Calculated properties

r2SCAN+rVV10 run on free-standing (001) slab of tetragonal (P42/nmc) HfO2 with 6 cation layers, indexed on a 3.6 × 3.6 × 5.2 Å cell, at +3% biaxial strain, bare (remark: not checked against measurements; it may have no barrier to the lower form; only metastable) finished: γ_surf (mean of both faces, relative to the equally strained crystal) = 1.5 J/m^2, total energy minus that of the strain-free bulk P21/c structure = 667.4 meV per cation, E − E_min (E_min: lowest energy found for this film) = 75 meV per cation, unsigned vacuum potential jump ΔV_vac between opposite faces = 0.00 eV
one-shot HSE06 on r2SCAN+rVV10 orbitals and geometries run on isolated slab of 6 cation layers cleaved from bulk brookite TiO2 parallel to (001), indexed on a 9.2 × 5.4 × 5.1 Å cell, with 1 × (O replaced by 2 Cl) on each face per 50 Å² cell (remark: not checked against measurements) finished: γ_surf (mean of both faces, relative to the crystal and free HCl and H2O at 0 K) = 0.4 J/m^2, E_sub per substitution of 2 Cl for one O on the pristine slab, using HCl and producing H2O (negative when energetically favoured) = -1.593 eV, Δ(E_vac − E_VBM) relative to the bare film (bulk VBM, mean of the two faces) = 1.06 eV
r2SCAN+rVV10 run on free-standing (110)-cut membrane of rutile-structured GeO2 (P42/mnm) comprising 4 cationic layers, 2×1 cell, with 1 × (O replaced by 2 F) on each face per 36 Å² cell (remark: not checked against measurements) finished: γ_surf (mean of both faces, relative to the crystal and free HF and H2O at 0 K) = 0.7 J/m^2, excess energy over bulk rutile (P42/mnm) and free HF and H2O at 0 K = 183.7 meV per cation, E_sub per substitution of 2 F for one O on the pristine slab, using HF and producing H2O (negative when energetically favoured) = -1.710 eV, unsigned vacuum potential jump ΔV_vac between opposite faces = 0.00 eV, Δ(E_vac − E_VBM) relative to the bare film (bulk VBM, mean of the two faces) = 0.58 eV
r2SCAN on r2SCAN+rVV10 geometries run on a free-standing (100) film of 3 cation layers cut from polar orthorhombic (Pca21) Hf0.5Zr0.5O2, polar axis c, Hf and Zr in alternate planes, bare (remark: not checked against measurements; it may have no barrier to the lower form; only metastable) finished: γ_surf (mean of both faces) = 2.0 J/m^2, excess energy over the monoclinic bulk crystal (space group P21/c) = 1111.0 meV per cation, difference in vacuum energy level, positively poled face minus negatively poled face = -0.12 eV